DFT results

| Compound | Space group | System | Method | Remark | Result |
|---|---|---|---|---|---|
| Ta4InTe4Se4 | F-43m | - | LDA | doubtful | electronic DOS in a window of about ±0.4 eV centered on the Fermi energy 0.428 states/eV per atom |
| ordered Ta0.75Nb0.25 (0 1 0) | Cmmm | 9.4 Å thick film | GGA-PBEsol | - | theoretical band gap E_g 0.00 eV |
| Co2GeSi | P21 | (001) surface, 9.1 Å film | GGA-PBEsol | - | E_vac − E_F 4.41 eV |
| CdMg3SeTeS2 | Pmm2 | - | WC | - | theoretical band gap E_g 1.37 eV |